First-principles data

Within DD-PBE0 on r2SCAN geometries, an excess Ge atom dissolved in OSG (SiCOH) with 1 methyl : 3 Si (total cell charge 0, mean over cells of the lowest-energy site) (remark: not checked against measurements; the glass is a bond-switching model) is found to have a solution energy (against a free Ge atom) of -1.55 eV.
Within r2SCAN+rVV10 on rescaled r2SCAN geometries, a N interstitial (N$_{i}$) in platinum dialuminide in Fm-3m (lowest-energy site, N referenced to gas-phase N$_{2}$) (remark: not checked against measurements; the lowest interstitial has a host atom off its site, which may take a high barrier to reach; in the undisturbed crystal it would dissolve less, bind to vacancies much more strongly and perhaps move faster) is found to have a solution energy (without zero-point energy) of 0.16 eV and a solution energy (with zero-point energy from r2SCAN) of 0.16 eV.
Within optB86b-vdW on r2SCAN geometries, Na on Zr's site in ZrC in Fm-3m (rich limits set by the pure elements or spontaneous vacancies, ignoring other compounds) (remark: not checked against measurements) is found to have a solution energy (Zr-rich, Na from bulk Na) of 6.28 eV and a solution energy (C-rich, Na from bulk Na) of 5.10 eV.
Within r²SCAN, a Fe dopant on a vanadium site (Fe$_{V}$) in divanadium nitride in P-31m (remark: not checked against measurements) is found to have a solution energy (against bulk Fe and bulk V) of 1.83 eV.
Au on Rh's site in RhAl in Pm-3m was studied in r²SCAN (remark: not checked against measurements), where its solution energy (against bulk Au and bulk Rh) equals 2.56 eV.
Within PBEsol on r2SCAN geometries, a Na dopant on an Au site (Na$_{Au}$) in purple gold in Fm-3m (remark: not checked against measurements) is found to have a solution energy (against bulk Na and bulk Au) of 4.37 eV.
One triplet O2 molecule in Nb$_{2}$O$_{5}$ in non-crystalline form (most favorable site in one cell, center to nearest glass atom 2.36 Å before insertion, shortest contact after insertion 2.69 Å for O–O) was studied in rev-vdW-DF2 on r2SCAN+rVV10 geometries (remark: not checked against measurements; a learned potential made the glass; the search can miss sites where the gas takes an electron or reacts), where its solution energy (from the free gas, negative if bound) equals -0.01 eV.
B at a vacancy trap on the Si sublattice of vanadium disilicide in P6$_{2}$22 (B with 5 Si and 5 V neighbors, incl. vacancy formation, μ_B from α-rhombohedral B, μ_Si from pure Si) was studied in RPBE on rescaled r2SCAN geometries (remark: not checked against measurements), where its solution energy (without zero-point energy) equals 1.29 eV.
Ta on Si's site in TiSi2 in Cmcm (the lowest of the inequivalent sites) was studied in r²SCAN (remark: not checked against measurements), where its solution energy (against bulk Ta and bulk Si) equals 1.13 eV.
Within DD-PBE0 on r2SCAN geometries, Ge_i in a-SiOCN:H (11% H) (charge +1, Fermi level at the gap centre, ⟨lowest-energy site⟩ averaged over the simulation cells) (remark: not checked against measurements; the glass is a bond-switching model) is found to have a solution energy (against a free Ge atom) of -1.21 eV.
Within r2SCAN+rVV10 on rescaled r2SCAN geometries, a N interstitial (N$_{i}$) in trimolybdenum silicide in Pm-3n (most favorable position, N surrounded by 1 Si and 2 Mo atoms, with respect to N in gaseous N$_{2}$) (remark: not checked against measurements) is found to have a solution energy (without zero-point energy) of 2.27 eV and a solution energy (with zero-point energy from r2SCAN) of 2.30 eV.
Within r2SCAN+rVV10, one Kr atom in Ga$_{2}$O$_{3}$ in non-crystalline form (min.-energy site, 1 cell, d(center–nearest atom) = 2.58 Å in pristine glass, min. contact d(Kr···O) = 2.89 Å) (remark: not checked against measurements; a learned potential made the glass) is found to have a solution energy (from the free gas, negative if bound) of 0.47 eV and a zero-point correction to the solution energy of 0.02 eV.
Within r²SCAN, a Na dopant on a Pd site (Na$_{Pd}$) in dipalladium silicide in P-62m (most stable of the symmetry-inequivalent sites, chemical-potential limits from the pure elements or the onset of spontaneous vacancies, other compounds neglected) (remark: not checked against measurements) is found to have a solution energy (Pd-rich, Na from bulk Na) of 0.89 eV and a solution energy (Si-rich, Na from bulk Na) of -0.15 eV.
Interstitial Li in NiSi2 in Fm-3m was studied in PBEsol on r2SCAN geometries (remark: not checked against measurements), where its solution energy (against bulk Li) equals 0.49 eV.
Substitutional Pd (Pd$_{W}$) in wolfram in Pm-3n (lowest-energy inequivalent site) was studied in optB86b-vdW on r2SCAN geometries (remark: not checked against measurements), where its solution energy (against bulk Pd) equals 0.48 eV.
A Ga dopant on a Ru site (Ga$_{Ru}$) in RuTi in Pm-3m (chemical-potential range limited by precipitation of the pure elements or by vacancies forming spontaneously, without other compounds as competing phases) was studied in r²SCAN (remark: not checked against measurements), where its solution energy (Ru-rich, Ga from bulk Ga) equals 1.09 eV and its solution energy (Ti-rich, Ga from bulk Ga) equals -0.61 eV.
Within RPBE on r2SCAN geometries, an Al interstitial (Al$_{i}$) in tantalum mononitride in P-62m (remark: not checked against measurements; may not be converged with the cell's size) is found to have a solution energy (against bulk Al) of 7.76 eV.
Cl trapped at a vacancy of Nb in NbB2 in P6/mmm (Cl next to 10 B and 2 Nb, including the vacancy's formation, Cl taken from Cl2 gas, removed Nb referred to the pure element) was studied in r2SCAN+rVV10 on rescaled r2SCAN geometries (remark: not checked against measurements; the real crystal is probably full of vacancies, unlike this ideal one), where its solution energy (without zero-point energy) equals 7.44 eV and its solution energy (with zero-point energy from r2SCAN) equals 7.47 eV.
A Pd dopant on an Al site (Pd$_{Al}$) in IrAl in Pm-3m was studied in RPBE on r2SCAN geometries (remark: not checked against measurements; may not be converged with the cell's size), where its solution energy (against bulk Pd and bulk Al) equals 1.85 eV.
A Sb interstitial (Sb$_{i}$) in niobium mononitride in P-6m2 was studied in r²SCAN (remark: not checked against measurements; it pushes an atom of N off its site), where its solution energy (against bulk Sb) equals 13.62 eV.
Within RPBE on r2SCAN geometries, an Ir dopant on a Si site (Ir$_{Si}$) in trinickel silicide in Pm-3m (chemical-potential range limited by precipitation of the pure elements or by vacancies forming spontaneously, without other compounds as competing phases) (remark: not checked against measurements) is found to have a solution energy (Ni-rich, Ir from bulk Ir) of 1.02 eV and a solution energy (Si-rich, Ir from bulk Ir) of 2.73 eV.
Within r2SCAN+rVV10 on rescaled r2SCAN geometries, S at a vacancy trap on the Si sublattice of rhodium monosilicide in Pnma (S with 6 Rh and 2 Si neighbors, incl. vacancy formation, μ_S from H$_{2}$S with H$_{2}$ released, μ_Si from pure Si) (remark: not checked against measurements) is found to have a solution energy (without zero-point energy) of 1.40 eV and a solution energy (with zero-point energy from r2SCAN) of 1.31 eV.
Within PBEsol on r2SCAN geometries, an Re atom dissolved interstitially in amorphous NbN (relaxation started from the biggest holes in the network, averaged over sites) (remark: not checked against measurements; a learned potential made the glass; the glass settled further at some sites) is found to have a solution energy (against bulk Re) of 1.28 eV.
Within PBEsol on r2SCAN geometries, an In interstitial (In$_{i}$) in niobium disilicide in P6$_{2}$22 (remark: not checked against measurements; it pushes an atom of Si off its site) is found to have a solution energy (against bulk In) of 4.83 eV.